Computed values

DFT-r2SCAN predicts that an atomically thin sheet of W₃NbS₈ (space group Pm) (1-layer-thick film) has an electron work function of 5.9 eV.